Simulation summary

[r2SCAN] CdCsSmTe3 [Cmcm]: ε∞ (r2SCAN) = 6.10
[r2SCAN] Ba3Lu2O5Te [P4/mmm]: ε∞ (r2SCAN) = 4.68
[r2SCAN] In5As3Se3 [Pmm2]: ε∞ (r2SCAN) = 9.13
[r2SCAN] BaO8Te3 [P4_2/m]: ε∞ (r2SCAN) = 4.75
[r2SCAN] CuLaSe2 [P2_1/c]: ε∞ (r2SCAN) = 9.28
[r2SCAN] Ba3Nb2O9Sr [P6_3/m]: ε∞ (r2SCAN) = 3.83
[r2SCAN] cinnabar (HgS) [P3221]: ε∞ (r2SCAN) = 7.63 [experimental value: electronic permittivity 6.25 (α, in the basal plane)]
[r2SCAN] AlGeTe3 [P-31m]: ε∞ (r2SCAN) = 10.48
[r2SCAN] Y2ZrO5 [C2/c]: ε∞ (r2SCAN) = 4.17
[r2SCAN] GaSiTe [R-3m]: ε∞ (r2SCAN) = 9.25
[r2SCAN] Cu2KNbSe4 [Ama2]: ε∞ (r2SCAN) = 5.93
[r2SCAN] AgCd2AlTe4 [I-42m]: ε∞ (r2SCAN) = 7.53